First-principles data

MACE-MPA-0 (machine-learned potential) predicts that TiTaSiGe in Pmmm (biaxial ε∥ = -2%, (001) plane) has a strain energy Es of 6.838 meV atom⁻¹ and an avg. in-plane stress (+ = tension) of -3.557 GPa. LDA gives Ta2Si2CGe3 in Cmm2 (under an applied pressure of 8 GPa) a d_max from Ge to its first coordination shell of 2.892 Å and a change in cell volume of -7.431 %.